First-principles data

compound & symmetry & system & functional & remark & overall reaction energy, normalised to the number of atoms removed [eV] \\
\hline
bulk In2O3 & Ia-3 & etch reaction 1/2 In2O3(s) + 3 HCl(g) + NH3(g) → InCl3(NH3)(g) + 1.5 H2O(g) & rev-vdW-DF2//r2SCAN+rVV10 & only r2SCAN+rVV10 has a lab check's verdict; the last uptake includes an O atom's return to its site & -1.54 \\